Computed values

compound & system & functional & remark & shortest edge of the pseudocubic cell [Å] & middle edge of the pseudocubic cell [Å] & longest edge of the pseudocubic cell [Å] \\
\hline
(Sc, Nb) co-doped monoclinic HfO2 (P21/c) with 6.25% Sc and 6.25% Nb on the cation sites & stress-free, one quasi-random Hf28Sc2Nb2O64 cell & DFT (PBEsol) & not checked against measurements & 5.085 & 5.165 & 5.261 \\
Ce:HfO2 in the monoclinic P21/c structure at 12.5% cation substitution, the dopants filling consecutive adjacent cation planes normal to the polar phase's c axis & stress-free, Hf28Ce4O64 cell & HSE06 hybrid DFT & not checked against measurements & 5.180 & 5.213 & 5.359 \\
antipolar orthorhombic Hf0.5Zr0.5O2 (space group Pbca) in which gallium substitutes for 3.12% of the cations and fluorine for 1.56% of the anions & stress-free, one quasi-random Zr16Hf15GaO63F cell & r2SCAN meta-GGA & not checked against measurements & 5.022 & 5.075 & 5.245 \\
antipolar orthorhombic Pbca Hf0.5Zr0.5O2 with a gallium cation fraction of 6.25% and a compensating oxygen-vacancy concentration of 1.56% of O sites & clamped to the polar phase's (001) plane at 0% biaxial strain, in its own lowest orientation, one quasi-random Hf15Zr15Ga2O63 cell & DFT (PBEsol) & not checked against measurements & 5.002 & 5.023 & 5.235 \\
P42/nmc tetragonal Hf0.5Zr0.5O2 containing 9.38% yttrium and 9.38% phosphorus on the metal sites & stress-free, one quasi-random Hf13Zr13Y3P3O64 cell & r²SCAN+rVV10 & not checked against measurements; the tetragonal cell is distorted, and is tetragonal only on average & 5.080 & 5.126 & 5.185 \\
(La, Nb) co-doped monoclinic HfO2 (P21/c) with 6.25% La and 6.25% Nb on the cation sites & clamped to the polar phase's (001) plane at 0% biaxial strain, in its own lowest orientation, one quasi-random Hf28La2Nb2O64 cell & r²SCAN+rVV10 & not checked against measurements & 5.058 & 5.257 & 5.265 \\
(Y, Ta) co-doped monoclinic ZrO2 (P21/c) with 6.25% Y and 6.25% Ta on the cation sites & clamped to the polar phase's (001) plane at +2% biaxial strain, in its own lowest orientation, one quasi-random Zr28Y2Ta2O64 cell & r²SCAN+rVV10 & not checked against measurements & 5.160 & 5.170 & 5.379 \\
monoclinic (P21/c) ZrO2 with Ti on 6.25% of the cation sites & clamped to the polar phase's (111) plane at 0% biaxial strain, in its own lowest orientation, one quasi-random Zr30Ti2O64 cell & DFT (PBEsol) & not checked against measurements; the monoclinic phase is strongly distorted & 5.067 & 5.167 & 5.390 \\
charge-compensated Mn-doped tetragonal ZrO2 (P42/nmc) with Mn on 9.38% of cation sites and vacancies on 4.69% of O sites & stress-free, one quasi-random Zr29Mn3O61 cell & HSE06 hybrid DFT & not checked against measurements; an electronic state is unsure & 5.079 & 5.082 & 5.142 \\
Al/Ti co-doped HfO2 (6.25/3.12 cat.%, antipolar o-phase, Pbca) with 1.56% of its O sites vacant for charge balance & stress-free, one quasi-random Hf29Al2TiO63 cell & DFT (PBEsol) & not checked against measurements & 4.971 & 5.015 & 5.187 \\
tetragonal (P42/nmc) HfO2 with Si on 6.25% of the cation sites, with the dopants filling adjacent cation planes in turn, normal to the polar phase's c axis & stress-free, Hf30Si2O64 cell & HSE06 hybrid DFT & not checked against measurements; the tetragonal cell is distorted, and is tetragonal only on average & 5.031 & 5.064 & 5.206 \\
antipolar orthorhombic (Pbca) Hf0.5Zr0.5O2 with Ge on 6.25% of the cation sites & clamped to the polar phase's (111) plane at +3% biaxial strain, in its own lowest orientation, one quasi-random Hf15Zr15Ge2O64 cell & DFT (PBEsol) & not checked against measurements & 5.069 & 5.100 & 5.287 \\
aluminum-doped ZrO2, monoclinic P21/c polymorph, 6.25% cation-site substitution, 1.56% of O sites vacant as compensation & clamped to the polar phase's (001) plane at -1% biaxial strain, in its own lowest orientation, one quasi-random Zr30Al2O63 cell & DFT-LDA & not checked against measurements & 4.950 & 5.138 & 5.272 \\
non-polar orthorhombic HfO2 (space group Pbcn) doped with 18.8 cat.% Al and charge-balanced by oxygen vacancies on 4.69% of oxygen sites & stress-free, one quasi-random Hf26Al6O61 cell & DFT (PBEsol) & not checked against measurements & 4.859 & 5.125 & 5.596 \\
polar orthorhombic (Pca21) Hf0.5Zr0.5O2 with Y on 6.25% of the cation sites and compensating vacancies on 1.56% of the O sites & clamped to the polar phase's (001) plane at +2% biaxial strain, in its own lowest orientation, one quasi-random Hf15Zr15Y2O63 cell & DFT-LDA & not checked against measurements & 4.947 & 5.112 & 5.311 \\
monoclinic (P21/c) ZrO2 with Se on 1.56% of the anion sites & stress-free, Zr32O63Se cell & HSE06 hybrid DFT & not checked against measurements & 5.160 & 5.245 & 5.292 \\
charge-compensated Ga-doped tetragonal ZrO2 (P42/nmc) with Ga on 6.25% of cation sites and vacancies on 1.56% of O sites & clamped to the polar phase's (111) plane at -3% biaxial strain, in its own lowest orientation, one quasi-random Zr30Ga2O63 cell & DFT (PBEsol) & not checked against measurements; the tetragonal cell is distorted, and is tetragonal only on average & 5.051 & 5.061 & 5.220 \\
monoclinic (P21/c) ZrO2 & stress-free & DFT (PBEsol) & - & 5.128 & 5.210 & 5.296 \\
Y/Si co-doped HfO2 (12.5/6.25 cat.%, antipolar o-phase, Pbca) with 3.12% of its O sites vacant for charge balance & stress-free, one quasi-random Hf26Y4Si2O62 cell & DFT-LDA & not checked against measurements & 4.983 & 5.009 & 5.210 \\
magnesium-doped ZrO2, monoclinic P21/c polymorph, 3.12% cation-site substitution, 1.56% of O sites vacant as compensation & stress-free, one quasi-random Zr31MgO63 cell & r2SCAN meta-GGA & not checked against measurements & 5.159 & 5.209 & 5.332 \\
t-phase HfO2 (P42/nmc) doped with 3.12% Ta (cation-site basis) and 1.56% N (anion-site basis) & stress-free, one quasi-random Hf31TaO63N cell & DFT-LDA & not checked against measurements; the tetragonal cell is distorted, and is tetragonal only on average & 5.009 & 5.045 & 5.111 \\
(La, Ta) co-doped monoclinic ZrO2 (P21/c) with 6.25% La and 6.25% Ta on the cation sites & stress-free, one quasi-random Zr28La2Ta2O64 cell & r²SCAN+rVV10 & not checked against measurements & 5.154 & 5.264 & 5.295 \\
Ge-doped antipolar o-Hf0.5Zr0.5O2 (Pbca) with Ge on 3.12% of cation sites and 3.12% of O sites vacant without charge compensation & stress-free, one quasi-random Zr16Hf15GeO62 cell & DFT-LDA & not checked against measurements & 4.957 & 5.027 & 5.194 \\
aluminum-doped HfO2, monoclinic P21/c polymorph, 6.25% cation-site substitution, 1.56% of O sites vacant as compensation & clamped to the polar phase's (001) plane at -1% biaxial strain, in its own lowest orientation, one quasi-random Hf30Al2O63 cell & r2SCAN meta-GGA & not checked against measurements & 4.960 & 5.191 & 5.306 \\
charge-compensated Zn-doped tetragonal ZrO2 (P42/nmc) with Zn on 6.25% of cation sites and vacancies on 3.12% of O sites & stress-free, one quasi-random Zr30Zn2O62 cell & r2SCAN meta-GGA & not checked against measurements & 5.093 & 5.099 & 5.198 \\
tetragonal P42/nmc phase of ZrO2 with 12.5% of its cations replaced by Y, one adjacent cation plane after another along the c axis of the polar phase, and 3.12% of its O atoms removed for charge neutrality & stress-free, Zr28Y4O62 cell & r2SCAN meta-GGA & - & 5.140 & 5.152 & 5.177 \\
tetragonal (P42/nmc) ZrO2 with In on 6.25% of the cation sites and compensating vacancies on 1.56% of the O sites & clamped to the polar phase's (001) plane at 0% biaxial strain, in its own lowest orientation, one quasi-random Zr30In2O63 cell & r²SCAN+rVV10 & not checked against measurements & 5.069 & 5.082 & 5.269 \\
(Ca, Mo) co-doped monoclinic ZrO2 (P21/c) with 3.12% Ca and 3.12% Mo on the cation sites & stress-free, one quasi-random Zr30CaMoO64 cell & DFT-LDA & not checked against measurements & 5.086 & 5.184 & 5.231 \\
charge-compensated La-doped tetragonal Hf0.75Zr0.25O2 (P42/nmc) with La on 12.5% of cation sites and vacancies on 3.12% of O sites & stress-free, one quasi-random Hf21Zr7La4O62 cell & DFT-LDA & not checked against measurements; the tetragonal cell is distorted, and is tetragonal only on average; nearer to cubic than to tetragonal & 5.094 & 5.105 & 5.113 \\
antipolar orthorhombic Pbca HfO2 with a neodymium cation fraction of 18.8% and a compensating oxygen-vacancy concentration of 4.69% of O sites & stress-free, one quasi-random Hf26Nd6O61 cell & r²SCAN+rVV10 & not checked against measurements; the antipolar phase is strongly distorted & 5.120 & 5.162 & 5.246 \\
Mg-doped polar orthorhombic ZrO2 (Pca2₁) with Mg on 3.12% of cation sites and charge-compensating vacancies on 1.56% of O sites & clamped to the polar phase's (111) plane at +1% biaxial strain, in its own lowest orientation, one quasi-random Zr31MgO63 cell & r2SCAN meta-GGA & not checked against measurements & 5.093 & 5.120 & 5.305 \\
polar orthorhombic (Pca21) HfO2 & clamped to the polar phase's (111) plane at +2% biaxial strain, in its own lowest orientation & DFT-LDA & not checked against measurements & 5.018 & 5.029 & 5.229 \\